atomic O adsorbed on diamond(100)-(2×1), with one H on each dimer atom, coverage 0.99 per nm², reacted: OH (with H from the surface, on C) by rev-vdW-DF2//r2SCAN+rVV10 (remark: not checked against measurements) => reactive adsorption energy relative to the gas-phase molecule (negative = exothermic) -4.76 eV, reactive adsorption energy (against half a free O2 molecule) -1.68 eV
gas-phase dissociative ionization e⁻ + PMe2(NHtBu) → PMe2⁺ + NHtBu + 2 e⁻ by B2GP-PLYP-D3(BJ)//ωB97X-D3(BJ) (remark: not checked against measurements) => thermochemical threshold at 0 K 11.11 eV
wurtzite ZnO, Cu on the Zn site, charge +1, spin 1, about C1 symmetry, nucleus: Zn with 4 O at 1.95 to 2.05 Å, 3.22 Å from the atom with the most spin by r2SCAN on HSE06 geometries (remark: the isotropic part lacks core polarization) => a_iso(⁶⁷Zn) -3.97 MHz, axial hyperfine parameter b(⁶⁷Zn) (where A∥ = a + 2b) 0.58 MHz
4H-SiC in P63mc, N on C's site next to a vacancy of C, 4H polytype, charge -1, on the C site with 4 Si at 1.89 Å and the C site with 4 Si at 1.88 to 1.90 Å by DFT (r2SCAN) => Bader charge on a single Si atom at 1.2 Å from the defect centre 1.44 e, Bader charge on a single Si atom at 2.0 Å from the defect centre 2.80 e, Si Bader charge (mean of 2 atoms, 2.4 Å from defect centre) 1.74 e, C Bader charge (mean of 2 atoms, 2.7 Å from defect centre) -2.60 e, Si Bader charge (mean of 2 atoms, 2.9 Å from defect centre) 2.81 e, Bader charge on a single Si atom at 3.4 Å from the defect centre 1.71 e
m-HfO2, native Hf interstitial, charge +1, spin 1/2, about C1 symmetry, nucleus: O with 4 Hf at 2.11 to 2.23 Å, 2.14 Å from the atom with the most spin by hybrid DFT (HSE06) => oxygen-17 hyperfine interaction tensor eigenvalue closest to zero 2.76 MHz, ¹⁷O HFC principal value Aii (second largest in magnitude) 5.78 MHz, largest-magnitude principal value of the ¹⁷O hyperfine tensor -8.80 MHz, core correction A1c to the ¹⁷O Fermi-contact hyperfine coupling 1.60 MHz
the gas-phase dissociation Hf(NMe2)2(OEt)⁺ → Hf(NMe2)(OEt)⁺ + NMe2 by ωB97M-V//ωB97X-D3(BJ) (remark: not checked against measurements) => E_diss at 0 K 4.20 eV
Ru(0001) (clean surface), reaction BuCN → C5H8N* + H* (by C-H scission; BuCN = pentanenitrile), A = 1.01 nm², P = 10 Pa by transition-state theory on optB88-vdW//r2SCAN+rVV10 (remark: r2SCAN+rVV10 missed its lab check on sticking probabilities; assumes that the H is carried off) => log10 of the site-normalized net reaction rate in s⁻¹ at 150 °C, with competing channels neglected 4.0, log10 of the site-normalized net reaction rate in s⁻¹ at 250 °C, with competing channels neglected 4.4, log10 of the site-normalized net reaction rate in s⁻¹ at 350 °C, with competing channels neglected 4.4, log10 of the site-normalized net reaction rate in s⁻¹ at 450 °C, with competing channels neglected 4.3
zinc-blende SiGe in F-43m, interstitial O next to interstitial O, an ordered alloy, in its lowest form at each charge by hybrid DFT (HSE06) (remark: not checked against measurements) => P_min (q = 0), lowest principal value of the elastic dipole tensor Pij (P > 0 for expansion) 5.2 eV, middle principal value of the elastic dipole tensor Pij at q = 0 (positive = expands the crystal) 11.0 eV, highest principal component of the elastic dipole tensor, P_max (charge state 0, positive for expansion of the host) 17.0 eV
SiFI3 adsorbed on Si-terminated CoSi2(111) by optB88-vdW//rev-vdW-DF2 (remark: the same calculation in rev-vdW-DF2 missed its lab check on binding energies) => harmonic Gibbs free energy of adsorption at 10 Pa and 200 °C 0.56 eV, harmonic Gibbs free energy of adsorption at 10 Pa and 300 °C 0.83 eV, harmonic Gibbs free energy of adsorption at 10 Pa and 400 °C 1.10 eV
cubic TiSrO3 in Pm-3m, P on the Ti site by HSE06 + a hydrogenic model with r2SCAN's band mass (remark: the host's gap is unsure; this method missed its lab check) => donor level (+/0) above Ev 3.33 eV, donor level (+/0) below Ec 0.00 eV
Ir(EtCp)(CO)2 adsorbed on Ir(111) by r2SCAN+rVV10//rev-vdW-DF2 (remark: the same calculation in rev-vdW-DF2 missed its lab check) => adsorption energy E_ads (negative = bound) -4.21 eV, formation energy taking Ir(s), CH4(g), H2O(g) and H2(g) as the reference states 8.65 eV
AlAs in F-43m, slip by 1/2[1-10] on (110) by HSE06 on r2SCAN geometries (remark: not checked against measurements) => unstable stacking fault energy γ_usf with in-plane relaxation also allowed 1544 mJ/m²
clean RuAl(110), surface Ru atom (bonded to H, 6 Al and 4 Ru; level with the adsorbate-free surface's top heavy atom; one of 2 alike) beside reacted HBr (split into Br (on Al and Ru) and H (on Ru)), 1.00 nm⁻² coverage by r2SCAN+rVV10 (remark: other products may be lower) => ruthenium–hydrogen bond length 1.82 Å, d_min(Ru–Al) 2.57 Å, d_max(Ru–Al) 2.61 Å, d_min(Ru–Ru) 2.94 Å, longest Ru-Ru bond distance 3.01 Å
GaInZnO4 in R3m, Cr on the Zn site by hybrid DFT (HSE06) (remark: less sure for a partly filled d or f shell; the host's gap may be too narrow; this method missed its lab check) => double donor level (2+/+) above Ev 1.92 eV, double donor level (2+/+) below Ec 1.12 eV
Al2Lu in Fd-3m, interstitial Lu, in an open site, not as a dumbbell, lowest such form found by RPBE + dilute-defect thermodynamics (remark: not checked against measurements) => effective defect formation energy E_f,eff from the local Arrhenius slope of concentration at 300 °C, stoichiometric compound 6.05 eV, effective formation energy at 300 °C with 0.2 at.% excess Al 7.02 eV, effective formation energy at 300 °C with 0.2 at.% excess Lu 5.07 eV
bond scission in MoO(NH3)Cl4* to give MoOCl4* and NH3* on a β-Mo2N(001) slab terminated by Mo and N atoms by rev-vdW-DF2 (remark: this method puts whole depositions too far uphill; the program warned about an electronic state) => reaction energy at infinite separation of the adsorbed species -1.54 eV
In(C5HF6O2)(H2O)4²⁺ (aq), octahedral, singlet, ligand bound by 2 carbonyl O; ligand, in any protonation state: hexafluoroacetylacetonate by ωB97M-V/SMD//B3LYP-D4 with 12 explicit outer waters => net intrinsic atomic orbital charge of the outer-sphere water molecules 0.73 e
a-In–Ga–Zn–O with cation ratio In:Ga:Zn = 4:1:1, In atom (neighbours O at 2.15, 2.16, 2.18, 2.26, 2.28 and 2.31 Å; nearest metal In at 3.14 Å; 2.4 Å from the defect) at an O vacancy holding one H (charge 0; as H on metal; the missing O was bonded to 1 In and 2 Ga; nearest metals In at 1.9 Å, Zn at 2.0 Å, In at 2.4 Å, In at 2.5 Å and Ga at 3.4 Å) by DFT (r2SCAN) (remark: a learned potential made the glass; the structure isn't a minimum in HSE06; this form is never the stable one in HSE06) => s-projected atomic spin population (PAW sphere) -0.001 electrons, spin-up minus spin-down p occupancy of the atom's PAW sphere -0.001 electrons, d-orbital spin population in the atom's PAW sphere 0.001 electrons
W(110) (clean surface), reaction BuPO3H2 → O2P(OH)Bu* + H* (by O-H scission; BuPO3H2 = butylphosphonic acid), surface cell area 1.13 nm² by RPBE//r2SCAN+rVV10 (remark: not checked against measurements) => annealed-surface reaction energy, separated reactants to adsorbed products -1.71 eV
gas-phase ion-pair formation e⁻ + InCl(OiPr) → In(OiPr)⁺ + Cl⁻ + e⁻ by B2GP-PLYP-D3(BJ)//ωB97X-D3(BJ) (remark: not checked against measurements) => thermochemical threshold at 0 K 6.72 eV
orthorhombic Pca2_1 Hf0.5Zr0.5O2 with Y and Sc on 3.12% and 3.12% of the cation sites and compensating V_O on 1.56% of the O sites, fully relaxed, one Hf15Zr15YScO63 SQS, uniform switching through the tetragonal P4_2/nmc structure by DFT (PBEsol) (remark: the same calculation in r2SCAN+rVV10 missed its lab check; real films switch at far lower fields) => intrinsic coercive field for forward switching, from the steepest slope of the energy path 11.1 MV/cm, intrinsic Ec from the steepest slope of the path (backward) 10.1 MV/cm
the aqueous cleavage of the Si-N bond of Si(CH3)(NH2)2-NHSiH3 (a cluster model of SiCN) by HF with H3O⁺, 3 further explicit waters, etchant at 1 mol/L, its parts already together, associative path by ωB97M-V/C-PCM//B3LYP-D4 (remark: this method missed its lab check) => relative Gibbs energy of the pre-reactive complex (25 °C, separated reactants as zero) -42.0 kJ/mol, Gibbs free energy of the first transition state (Si-F bond formation) relative to the separated reactants at 25 °C -29.4 kJ/mol, free-energy difference at 25 °C (first intermediate, an adduct, minus separated reactants) -108.1 kJ/mol, ΔG(separated reactants → adduct Int2) at 25 °C -52.6 kJ/mol, Gibbs free energy of the third intermediate (adduct) relative to the separated reactants at 25 °C -93.7 kJ/mol, Gibbs energy ΔG of the post-reactive complex relative to the reactants at infinite separation (25 °C) -144.3 kJ/mol
oxidation of the Ge–Ge bond in the Ge model cluster Ge(GeH3)F2-GeH3 by aqueous H2O2, 3 additional explicit water molecules, 1 M etchant, stepwise oxidation by B3LYP-D4/C-PCM (remark: this method missed its lab check; ωB97M-V's barriers for Ge and SiGe are far above those from measured etch rates) => G(top) − G(bottom) at 25 °C for the two points that set the ωB97M-V barrier 104.5 kJ/mol
gas-phase reaction GeMe3Et → GeHMe3 + C2H4 by ωB97M(2)//PBE0-D3(BJ) (remark: not checked against measurements) => enthalpy change of the reaction at 298 K 118.0 kJ/mol
Ni(Me-amd)2 adsorbed on Al/Ni-terminated NiAl(110) precovered with 21.9 Ni per nm², 1.64 nm² cell, Me-amd: N,N'-dimethylacetamidinate by optB88-vdW//rev-vdW-DF2 (remark: the same calculation in rev-vdW-DF2 missed its lab check on clean surfaces; the surface itself rearranges; the program warned about an electronic state) => adsorption energy E_ads (negative = bound) -4.03 eV
the gas-phase dissociation PO(OH)⁻ → PO + OH⁻ by ωB97M-V//ωB97X-D3(BJ) (remark: not checked against measurements) => E_diss at 0 K 3.34 eV
Co in P63/mmc, freestanding 0.74 nm thick membrane with (11-20) surface orientation, made, at 300 K, for charge transport in the [1-100] direction in a slab of 6 atomic planes by DFT (PBEsol) (remark: not checked against measurements) => ballistic conductance per unit width at E − EF = -0.2 eV 7.29 G₀/nm, ballistic conductance per unit width at E − EF = -0.1 eV 7.05 G₀/nm, ballistic conductance per unit width at E − EF = +0.1 eV 8.23 G₀/nm, ballistic conductance per unit width at E − EF = +0.2 eV 8.96 G₀/nm
single Mo atom on S-deficient freestanding monolayer 1T-PtS2, one S atom removed from the top surface by HSE06+rVV10 on r2SCAN+rVV10 geometries (remark: not checked against measurements; assumes that the spin changes freely; leaving the opening costs more; a lower state that displaces an atom of the sheet isn't counted) => energy barrier for passing through the monolayer from its lowest-energy site 2.27 eV
O vacancy in the vicinity of the a-InGaZnO4/a-SiO2 interface, 3.1 Å into the amorphous InGaZnO4 from interface 2, total charge +1, reaction: H in the O vacancy → the vacancy + H on a nearby anion by r2SCAN + harmonic transition-state theory (remark: one path at one site in one model; only H's modes are counted; no tunnelling; not checked against measurements) => forward H/D kinetic isotope effect at 125 °C 1.9, forward H/D kinetic isotope effect at 400 °C 1.6
wurtzite GaN in P63mc, O on the N site paired with Ge on the Ga site, charge 0, atom: Ge with 3 N at 1.99 to 2.00 Å, part of the defect by PBEsol ΔSCF on r2SCAN geometries (remark: such values missed their lab check) => Ge 2p core-level binding energy shift relative to substitutional Ge on the Ga site in charge state +1 -1.86 eV
amorphous oxide of Ga and Zn in the atomic ratio 5:1, Ga atom (neighbours O at 1.81, 1.82, 1.87 and 1.89 Å; nearest metal Ga at 3.02 Å; 5.18 Å from the defect) at an O vacancy holding one H (charge 0; as H on metal; the missing O was bonded to 3 Ga; nearest metals Ga at 1.8 Å, Ga at 1.9 Å, Ga at 2.8 Å, Ga at 2.9 Å and Zn at 3.4 Å) by DFT (r2SCAN) (remark: a learned potential made the glass; the structure isn't a minimum in HSE06; this form is never the stable one in HSE06) => s-projected atomic spin population (PAW sphere) 0.002 electrons, spin-up minus spin-down p occupancy of the atom's PAW sphere 0.003 electrons, d-orbital spin population in the atom's PAW sphere 0.002 electrons
BP in F-43m, twin lamella three spacings thick on (111), both faces together by PBEsol on r2SCAN geometries (remark: not checked against measurements) => fault energy per unit area -0.5 mJ/m²